Calculated properties

At the r²SCAN with spin–orbit coupling level, MgPH (C2) shows an electronic band gap at the r2SCAN+SOC level of 2.49 eV.
According to r2SCAN, calcium sulfite hemihydrate (Ca2(SO3)2·H2O) has an energy spacing of the two uppermost valence bands of 0.00 eV.